Calculated properties

compound; space group; system; functional; remark; result
ordered PtS0.8Se0.6Te0.6; P3m1, no. 156; -; mBEEF; -; electronic density of states near the Fermi level (within about 0.4 eV) 0.225 states/eV per atom
PtPd2Te6; P-3m1, no. 164; I_Te center (site 2 of 3), 1 out of 24; optB88-vdW; -; electronic density of states near the Fermi level (within about 0.4 eV) 0.502 states/eV per atom
inverse perovskite Sc3InN; -; Lu_In center, Lu doping level: 25%; BLYP; doubtful: the average over energy may be far from the value at the Fermi level itself, and can even change the other way; electronic density of states near the Fermi level (within about 0.4 eV) 0.791 states/eV per atom
MAX-phase Ta2GaC; -; Sn_Ta center, 1 out of 16; HISS; -; electronic density of states near the Fermi level (within about 0.4 eV) 0.280 states/eV per atom
A15 Nb3In; -; Sc_Nb center, 1 out of 24; r2SCAN; -; electronic density of states near the Fermi level (within about 0.4 eV) 1.099 states/eV per atom
Fe4Co4Pt; Imm2, no. 44; -; HSE06; -; "electronic density of states near the Fermi level (within about 0.4 eV) 0.353 states/eV per atom; near-E_F spin polarization -47.18 %; largest local magnetic moment (spin contribution) 3.188 Bohr magnetons"
Ti2VSi2Ge; Cmmm, no. 65; Vac_Si^{×} center, 36-site supercell; HSE06; -; electronic density of states near the Fermi level (within about 0.4 eV) 0.456 states/eV per atom
Sc2Ag; C2/m, no. 12; -; LDA; -; electronic density of states near the Fermi level (within about 0.4 eV) 1.505 states/eV per atom
Y6Sb2AsTe3; P-1, no. 2; V_Y^{×} center (next to 3 Sb and 3 Te), 36-site supercell; PBEsol; -; electronic density of states near the Fermi level (within about 0.4 eV) 0.318 states/eV per atom
C15 NbCr2; Fd-3m, no. 227; Sc_Nb center, 1 out of 8; HSE06; -; electronic density of states near the Fermi level (within about 0.4 eV) 0.532 states/eV per atom
ordered CdPtSi0.5Ge0.5; Pmc21, no. 26; -; LDA; -; electronic density of states near the Fermi level (within about 0.4 eV) 0.335 states/eV per atom
Mg6Ga5N; R-3c, no. 167; Mg_i^{×} center, 24-site supercell; r²SCAN+SOC; -; electronic density of states near the Fermi level (within about 0.4 eV) 0.291 states/eV per atom
Ti5CuSb2; C2/c, no. 15; V_Ti^{×} center (15-fold site), 32-site supercell; HSE06; -; electronic density of states near the Fermi level (within about 0.4 eV) 0.738 states/eV per atom
Sn6Si5C; Cm, no. 8; Co_Si center (site 5 of 5), 1 out of 15; HSE06; -; electronic density of states near the Fermi level (within about 0.4 eV) 0.074 states/eV per atom
ordered MoVS2.5Se1.5; Pm, no. 6; Nb_V center (next to 1 S and 5 Se), 1 out of 4; LDA; -; electronic density of states near the Fermi level (within about 0.4 eV) 0.541 states/eV per atom
Ir3Rh2; I4/mmm, no. 139; V_Ir^{×} center (next to 8 Ir and 4 Rh), 25-site supercell; r2SCAN; -; electronic density of states near the Fermi level (within about 0.4 eV) 1.065 states/eV per atom
ordered Hf0.5Ti3.5CN; Pmm2, no. 25; Si_C center (site 2 of 2), 1 out of 8; r2SCAN; -; electronic density of states near the Fermi level (within about 0.4 eV) 0.531 states/eV per atom
CrB-type NbB; Cmcm; -; r²SCAN+D3(BJ)+SOC; -; electronic density of states near the Fermi level (within about 0.4 eV) 0.225 states/eV per atom
TiNbWN3; P-6, no. 174; -; rev-vdW-DF2; -; electronic density of states near the Fermi level (within about 0.4 eV) 0.090 states/eV per atom
Nb4AlC3 MAX phase; -; Si_C center (site 1 of 2), Si doping level: 16.7%; TPSS; -; electronic density of states near the Fermi level (within about 0.4 eV) 0.472 states/eV per atom
InGeGaTe3; P3m1, no. 156; V_Te^{×} center (next to 3 Ga and 3 Ge), 24-site supercell; MS0; -; electronic density of states near the Fermi level (within about 0.4 eV) 0.383 states/eV per atom
La8IrRuZn6; Cmmm, no. 65; -; r2SCAN; -; "electronic density of states near the Fermi level (within about 0.4 eV) 0.708 states/eV per atom; energy of mixing ΔE_mix (reference states: La4RuZn3 and La4IrZn3, both in space group I4/mmm) -0.611 meV/atom"
Zr3Ni4Si4; Immm, no. 71; -; HSE03; -; electronic density of states near the Fermi level (within about 0.4 eV) 0.298 states/eV per atom
SrIr2Ge2; I4/mmm, no. 139; -; r2SCAN; -; electronic density of states near the Fermi level (within about 0.4 eV) 0.259 states/eV per atom